1. wurtzite AlN, Be_Al–Ge_Al pair, charge -1, spin 1/2, about Cs symmetry, nucleus: Be with 4 N at 1.79 to 1.84 Å, part of the defect, 3.15 Å from the atom with the most spin: PBEsol on HSE06 geometries (remark: this charge is never the stable one) isotropic ⁹Be hyperfine coupling a -2.60 MHz, axial ⁹Be hyperfine coupling b (A∥ = a + 2b) -0.39 MHz, quadrupole coupling eQVzz/h of ⁹Be 0.03 MHz, net spin on the atom (in its Voronoi cell) 0.012 electrons
2. wurtzite GaN (space group P6_3mc, #186), Be_Ga–Ca_Ga pair, charge -1, spin 1/2, about C1 symmetry, nucleus: Be with 4 N at 1.79 to 1.81 Å, part of the defect, 1.8 Å from the atom with the most spin: HSE06 isotropic ⁹Be hyperfine coupling a 4.60 MHz, axial ⁹Be hyperfine coupling b (A∥ = a + 2b) -1.03 MHz, quadrupole coupling eQVzz/h of ⁹Be 0.37 MHz, field-gradient asymmetry η 0.44, net spin on the atom (in its Voronoi cell) -0.008 electrons, net s spin on the atom (in its PAW sphere) -0.003 electrons